Simulation summary

* single interstitial Ru atom in a-ZrO$_2$, in charge state +4, E$_F$ = (E$_{VBM}$ + E$_{CBM}$)/2, averaged over the most favourable site per cell: PBEsol on r2SCAN geometries (remark: not checked against measurements; a learned potential made the glass) E$_{sol}$ vs. bulk Ru 2.73 eV, solution energy with a gas-phase Ru atom as reference -5.04 eV
* gas-phase reaction Hf(NHiPr)(NMe2)3 → Hf(NMe2)3 + NHiPr: PBE0-D3(BJ) (remark: not checked against measurements) bond dissociation enthalpy at 298 K 404.7 kJ mol⁻¹, ΔrS(298 K, 1 bar) 195 J/(mol K)
* SiH(OH)-Si + HO$_2$⁻ reaction (aqueous Si-Si oxidation, Si(100) modeled as an edge of the H-terminated Si10 cage), 3 more waters included explicitly, 1 mol dm⁻³ etchant, oxidation proceeds stepwise: r2SCAN-D4/SMD//B3LYP-D4 (remark: this method missed its lab check) ΔG(separated reactants → reactant complex) at 25 °C -21.6 kJ mol⁻¹, free energy of the Si–O bond-forming transition state TS1 relative to the isolated reactants at 25 °C 17.8 kJ mol⁻¹, relative Gibbs energy of the intermediate adduct (25 °C, separated reactants taken as zero) -0.7 kJ mol⁻¹, relative Gibbs energy of TS2 at 25 °C (forming Si-O, breaking Si-Si and O-O, transferring H, separated reactants = 0) -18.6 kJ mol⁻¹, ΔG$_{PC}$ relative to isolated reactants (T = 25 °C) -507.0 kJ mol⁻¹
* adsorbed CH$_3$CNHCH$_2$ on Ir(111): rev-vdW-DF2 (remark: this method missed its lab check) E$_f$ [CH$_4$(g)/NH$_3$(g)/H$_2$(g) reference] 1.67 eV
* the third transition state in the aqueous cleavage of the Si-C bond of SiF3-CH3 (a cluster model of a low-k organosilicate) by water, 2 further explicit waters, in pure water, associative path; at this point: Si-C breaks and 2 H transfers: ωB97M-V/SMD//B3LYP-D4 WBI of the Si–C bond to the leaving group 0.45, IAO-derived charge of the silicon center 1.99 e, q$_{IAO}$(leaving C) -0.88 e
* polar orthorhombic HfO$_2$ (space group 29) with a cation-site Ce fraction of 6.25%, (001) layer, -3% biaxial strain, one quasi-random Hf$_{30}$Ce$_2$O$_{64}$ structure, lowest polarization-inversion path found with no constraint on the path, 32 formula units: DFT (LDA) (remark: not checked against measurements; the path passes a structure below both polar states) polarisation switching barrier 34.6 meV per formula unit
* a-InGaZnO$_4$ (cooling rate 3 K/ps), O atom (of those within 4 Å) whose 1s level changes most at an O vacancy (charge +2): LAK ΔSCF on r2SCAN geometries (remark: not checked against measurements; a learned potential made the glass; without the cell's charged background, about 0.2 eV higher per unit of positive charge; some sites aren't minima in HSE06; some sites include a lasting rearrangement of the glass) avg. ΔBE(O 1s) (28 sites, vs. mean O BE of the defect-free film) 0.37 eV, shift in O 1s core-electron binding energy (ΔCEBE) from the O average of the film without defects, minimum of 28 sites -0.37 eV, O 1s binding energy minus its mean over O atoms in the defect-free film, highest of 28 sites 1.09 eV, mean O 1s binding-energy shift of the 3 sites coordinated by 2 In and 2 Ga, referenced to the mean for O in the defect-free film 0.48 eV, O 1s BE shift vs. the defect-free film's O mean (average of the 3 sites with 2 In, 1 Ga, and 1 Zn nearest neighbors) 0.31 eV, O 1s BE shift vs. the defect-free film's O mean (average of the 3 sites with 1 In, 2 Ga, and 1 Zn nearest neighbors) 0.75 eV
* gas-phase reaction PMe3 + HF → PMe2F + CH4: ωB97M-V//PBE0-D3(BJ) (remark: not checked against measurements; the barrier from the reactants' complex may be much higher) Δ‡H (one step, 298 K, from separated reactants) 239.6 kJ mol⁻¹, single-step activation free energy from separated reactants at 298 K and 1 bar 278 kJ mol⁻¹, single-step activation free energy from separated reactants at 500 K and 1 bar 305 kJ mol⁻¹, single-step activation free energy from separated reactants at 700 K and 1 bar 331 kJ mol⁻¹
* ordered Sc$_{0.125}$Al$_{0.875}$N (Cm, no. 8), Ta interstitial, alloy with ordered site occupancies: DD-RSH-CAM (remark: a lower state may be missing; this method missed its lab check on levels) emission FWHM at 300 K for hole capture in charge state +2 0.60 eV
* an adlayer of N(CH3)2 on Al-terminated RuAl(100), 1.07 nm² cell: rev-vdW-DF2 (remark: not checked against measurements; a forced packing, past saturation; the program warned about an electronic state) integral formation energy per adsorbate at 7.4 nm⁻² coverage, vs. CH$_4$(g), NH$_3$(g) and H$_2$(g) 2.36 eV
* HCO adsorbed on (10$\bar{1}$1)-oriented ε-TaN terminated by nitrogen atoms: optB88-vdW//rev-vdW-DF2 (remark: the same calculation in rev-vdW-DF2 missed its lab check) E$_f$ [CH$_4$(g)/H$_2$O(g)/H$_2$(g) reference] -0.71 eV
* α-aluminium oxide, v$_{\mathrm{O}}$-mediated Cl$_{\mathrm{O}}$ diffusion, path: the lowest for long-range travel within one plane, charge +1: DFT (r2SCAN) (remark: a rival form or path lies close; a doubtful electronic state; not checked against measurements) pressure derivative of the migration barrier, dE_m/dP 4.9 Å³, biaxial strain sensitivity of the activation energy for migration, (001) plane, tension positive -185 meV/%, min. dE_m/dε over orientations (uniaxial stress ∥ [100], tensile ε > 0) -116 meV/%, largest (most positive) strain coefficient of the migration energy among orientations, under uniaxial tension along [100] -37 meV/%
* amorphous TiO2 with 4.1 OH per nm², reaction O-H* + Hf(NMe2)4 → O-Hf(NMe2)3* + HNMe2 (Hf(NMe2)4 = tetrakis(dimethylamido)hafnium) at a full inhibitor layer of butanethiol (bound by BuSH + OH* → C4H9S* + H2O; 2.7 per nm²), 1.46 nm² cell, gas at 10 Pa: transition-state theory on optB88-vdW//r2SCAN+rVV10 (remark: not checked against measurements; a lower path may exist; a surface atom is drawn up, over an unknown barrier; from a constrained structure, not a true saddle; one patch of a glass that a learned potential made; the top may be a constrained point on the way into the layer; with estimated vibrations) log10 of the first-order rate constant for reaction of the adsorbed species, in s⁻¹, at 250 °C 1.5
* Re$_3$N (P$\bar{6}$m2, no. 187): RPBE + Boltzmann transport (remark: the same calculation in r2SCAN missed its lab check) phonon-limited electrical resistivity along a at 673 K 45.5 μΩ·cm, electrical resistivity due to phonon scattering at 673 K, current along c 29.1 μΩ·cm, average electrical resistivity over crystal directions at 673 K, phonon scattering only 38.3 μΩ·cm
* zinc-blende cadmium(II) sulfide (F$\bar{4}$3m, no. 216), Ti interstitial: hybrid DFT (HSE06) (remark: a lower state may be missing; less sure for a partly filled d or f shell; this method missed its lab check) (3+/4+) transition level above the valence band 0.31 eV, (3+/4+) transition level below the conduction band 1.79 eV, (2+/3+) triple donor level above the valence band 1.14 eV, (2+/3+) triple donor level below the conduction band 0.96 eV
* monoclinic hafnium dioxide (P2$_1$/c, no. 14), complex formed by Si incorporated on the Hf sublattice and the F interstitial, charge -1, C1 symmetry, local vibrational mode: the 3rd highest of 4: DFT (r2SCAN) kinetic energy distribution (KED) fraction for the more strongly contributing of 2 O atoms located 1.60 Å from the defect Si 0.42, fraction of the mode's kinetic energy localized on the defect's Si atom 0.22, proportion of the vibrational mode's kinetic energy carried by an O neighbour 1.60 Å away from the Si of the defect (lesser share of 2 such neighbours) 0.18, fraction of the mode's kinetic energy localized on the defect's F atom 0.10, fraction of the mode's kinetic energy on one O atom 1.63 Å from the defect Si atom 0.05